Simulation summary

| Formula | Space group | Theory | Result |
|---|---|---|---|
| Ba1 In2 Se4 | Pnma | r2SCAN+rVV10 | modulus of rigidity 25 GPa; Young's modulus E 67 GPa |
| NaLa(O2)2 | Pc | DFT (r2SCAN) | atomic volume 13.1 Å³ per atom |
| As4 Be1 Ge2 Zn1(211) | I-4 | DFT (r2SCAN) | E_surf 0.83 J/m2 |
| Al2 I3 Li4 Sb1 Te2 | P-4m2 | DD-RSH-CAM with spin-orbit coupling | calculated energy by which the lowest direct gap exceeds the band gap with the DD-RSH-CAM functional 0.00 eV |